First-principles data

Compound  Symmetry  Case  Functional  Remark  Result
La3GeS2  No. 71  -  DFT (PBEsol)  -  enthalpy of formation -1.80 eV per atom
In3Se2S2  No. 2  -  r2SCAN meta-GGA  -  a 3.890 Å; lattice constant b 6.738 Å; lattice parameter c 6.776 Å; D_calc 5.590 g/cm^3; average nearest-neighbour interatomic distance 2.688 Å; mean separation ⟨d⟩ between selenium and its 4 closest neighbors 2.764 Å
Ag4Lu  No. 87  -  HSE06 hybrid DFT  doubtful: it includes the strain energy of another functional's geometry  enthalpy of formation -0.21 eV per atom
Pd6Sr2BSi  No. 166  lanthanum on the strontium site, 1 of 8 replaced  r2SCAN meta-GGA  -  energy of substitution -0.64 eV
Mo2S3Te  No. 26  neutral vacant sulfur site (site 3 of 3), 24-atom simulation cell  HSE06 hybrid DFT  -  theoretical width of the largest electronic gap close to E_F 0.622 eV; theoretical gap between the highest occupied and lowest unoccupied levels 0.622 eV
Sn4GeTe5  R-3m  (11-20) surface, 6.6 Å film  r2SCAN meta-GGA  doubtful: the cells may differ in a second way, such as a distortion that only some of them made, so their differences needn't come from the stated change  theoretical lowest direct bandgap 0.280 eV
Cu2LaMg6  No. 123  cadmium on the magnesium site (site 2 of 3), 1 of 24 replaced  HSE06 hybrid DFT  -  energy of substitution -0.32 eV
CsIF  I4/mmm  (110) surface, 9.3 Å film  mBEEF  -  electron affinity χ 2.94 eV
BiIn5Ag2Ni2(11-20) slab  No. 156  6.8 Å thick film  DFT (PBEsol)  -  vacuum work function 4.23 eV
Ir3W  No. 221  neutral oxygen at an interstitial site, 32-atom simulation cell  v2-sregTM  -  DOS within ~0.4 eV of E_F 0.698 states/eV per atom
Pt7ScCa2P3  No. 119  neutral vacant platinum site (site 1 of 4), pure-element reservoirs, 26-atom supercell  r2SCAN meta-GGA  -  defect formation enthalpy ΔH_f 2.26 eV
SnNi5  No. 155  neutral tin-on-nickel antisite defect (next to 10 Ni and 2 Sn), 24-atom simulation cell  BLYP  doubtful  total spin moment m_s of the cell 0.047 μB
Mg9InSn2  P4/mmm  neutral Sn interstitial, 24-atom cell  DFT (PBEsol)  doubtful  DOS within ~0.4 eV of E_F 0.374 states/eV per atom
Au4MgBa2Ge3  No. 115  -  HSE12s  -  DOS within ~0.4 eV of E_F 0.370 states/eV per atom
SnAg2Pd3(0 1 0) slab  No. 65  18.4 Å thick film  r2SCAN meta-GGA  -  vacuum work function 4.39 eV
CoAl6Si2  P-62m  -  PET-OMat-S (machine-learned potential)  -  B_0 90 GPa